Crystal  Case  Theory  Remark  ¹¹⁵In quadrupolar coupling constant C_Q [MHz]
low-density amorphous InGaZnO4 (5.24 g/cm³)  In atom (bonded to 5 O; 3.57 Å from the defect) at an O vacancy holding one H (charge -1; as H on metal; the missing O was bonded to 1 In, 1 Ga and 1 Zn; nearest metals Zn at 1.6 Å, Ga at 2.1 Å, In at 2.7 Å, In at 3.6 Å and In at 3.7 Å)  HSE06 on r2SCAN geometries  such values missed their lab check, which had only other elements; a learned potential made the glass; metals trap two of the electrons, and in HSE06 such forms are almost never as stable as charge +1; includes a lasting rearrangement of the glass; the sign means little, as η is near 1  -164